DFT results

Q: What does DD-PBE0 on HSE06 geometries give for a pair made of an interstitial Cu atom and Ge at a substitutional site in Si (silicon) (charge 0, spin 1/2, about C2v symmetry, nucleus: Si with 4 Si at 2.35 to 2.39 Å and 1 Cu at 2.42 Å, 2.42 Å from the atom with the most spin, mean of 2 alike) (remark: probably depends on the cell's size; the isotropic part lacks core polarization)?
A: The Fermi-contact hyperfine coupling a for silicon-29 is -30.3 MHz and the anisotropic ²⁹Si hyperfine constant b (A∥ = a + 2b) is 0.28 MHz.

Task: estimate the r2SCAN on HSE06 geometries result for Nb on the Si site in 4H-silicon carbide [P6₃mc] (4H polytype, charge -1, spin 1, on the quasi-cubic site of Si, about C3v symmetry, nucleus: Si with 4 C at 1.88 to 1.90 Å, 4.52 Å from the atom with the most spin, mean of 3 alike) (remark: the isotropic part lacks core polarization).
Answer: Fermi-contact hyperfine coupling a for silicon-29 -3.13 MHz and anisotropic ²⁹Si hyperfine constant b (A∥ = a + 2b) -0.12 MHz